r2SCAN meta-GGA run on non-crystalline In-Zn oxide of metal composition In:Zn = 1:2, O atom (bonded to 3 In and 1 Zn; 3.92 Å from the defect) at an O vacancy (charge +2; the missing O was bonded to 4 Zn; nearest metals Zn at 2.0 Å, Zn at 2.1 Å, Zn at 2.3 Å, Zn at 2.5 Å and Zn at 3.5 Å) (remark: not checked against measurements; a learned potential made the glass; includes a lasting rearrangement of the glass; without the cell's charged background, about 0.2 eV higher per unit of positive charge; with the core hole its sign may differ) finished: initial-state ΔBE(O 1s) vs. the O mean in the defect-free film = 0.04 eV, initial-state O 1s core-level shift (CLS) from the same atom's binding energy in the pristine structure = 0.12 eV
r²SCAN on r²SCAN+rVV10 geometries run on hydroxylated hexagonal La2O3(0001), with 10.0 OH per nm², surface O atom (bonded to H and 2 La, and to Al of the adsorbate; 0.2 Å above the adsorbate-free surface's top heavy atom) beside the adsorbed product of the step O-AlCl2* + H2O → O-AlCl(OH)* + HCl (earlier: AlCl3 monomer binds at O-H and loses Cl as HCl), coverage 0.83 per nm² (remark: one of several forms of this termination; the surface is metastable, as it has a lower form; the product may have lower forms) finished: ground-state partial charge on O from Bader analysis = -1.45 e
HSE06-D3(BJ)//r²SCAN+rVV10 run on amorphous Si2N2O with 1.7 × 10¹⁴ NH2/cm², 3.4 × 10¹⁴ OH/cm² and 3.4 × 10¹⁴ NH/cm², etch step (*O)Si(OH)3 + H2O(g) + H2O(g) → *OH + H2O(g) + Si(OH)4(g) (H2O breaking the last Si-O back bond, with a second H2O as the proton's relay; once the site has reacted with 2 H2O), at the Si that starts bonded to O at 1.62, O at 1.63, O at 1.63 and O at 1.68 Å, whose 1.68 Å bond breaks, 1.18 nm² cell (remark: one patch of a glass that a learned potential made; one site of one small amorphous model; the surface is metastable, as it has a lower form) finished: calculated initial thin-slab band gap including surface states = 5.09 eV, vacuum-referenced highest occupied eigenvalue of the slab prior to the step = -6.14 eV, lowest unoccupied orbital energy of the initial slab on the absolute vacuum scale = -1.05 eV
rev-vdW-DF2//r²SCAN+rVV10 run on O-covered Ta(110) at a coverage of 26.1 O atoms/nm², starting from the clean surface, 0.92 nm² cell (remark: a rebuilt layer, which a real surface needn't reach; r2SCAN+rVV10 missed its lab check on level shifts) finished: Φ = 5.23 eV, change in work function from the unmodified surface = 0.30 eV
rev-vdW-DF2 run on TiBr2* + H* → TiBr* + HBr* on Si/Ti-terminated C54-type TiSi2(131) (a < b < c setting) (remark: this method missed its lab check; no saddle, and the path may rise further) finished: maximum energy along the proposed reaction path, relative to the separately adsorbed reactants = 2.73 eV
r2SCAN meta-GGA run on non-crystalline In-Ga oxide of metal composition In:Ga = 1:2, O atom (bonded to 1 In and 2 Ga; 2.95 Å from the defect) at an O vacancy (charge +2; the missing O was bonded to 2 Ga; nearest metals Ga at 1.9 Å, Ga at 2.7 Å, Ga at 2.8 Å, In at 2.8 Å and Ga at 3.1 Å) (remark: not checked against measurements; a learned potential made the glass; without the cell's charged background, about 0.2 eV higher per unit of positive charge; with the core hole its sign may differ) finished: initial-state ΔBE(O 1s) vs. the O mean in the defect-free film = 0.00 eV, initial-state O 1s core-level shift (CLS) from the same atom's binding energy in the pristine structure = -0.20 eV
PBEsol on HSE06 geometries run on bixbyite Y2O3, substitutional Bi impurity at the Y site (Bi_Y), charge -1, spin 1/2, on the Y site with 6 O at a mean 2.28 Å, about C3 symmetry, nucleus: Y with 6 O at 2.24 to 2.34 Å, 3.74 Å from the atom with the most spin, mean of 3 alike (remark: this charge is never the stable one; the isotropic part lacks core polarization) finished: ⁸⁹Y isotropic hyperfine coupling constant = -2.45 MHz, A_dip(⁸⁹Y) (A∥ = A_iso + 2A_dip) = -0.71 MHz
r²SCAN+rVV10 run on H-terminated Si(111) (apart from the reaction site), band of the antisymmetric Si-H stretch of SiH3 bonded to Si (4 modes per cell) at the reacting site after the step Si2H6(g) → SiH3* + SiH3* (at two neighbouring top atoms (bare Si and bare Si)), 1.2 nm² cell (remark: the product may have lower forms) finished: harmonic freq. (intensity-weighted avg.) = 2212 cm^-1, anharmonic wavenumber estimated from a Morse potential = 2135 cm^-1, ω_harm (D in place of H) = 1598 cm^-1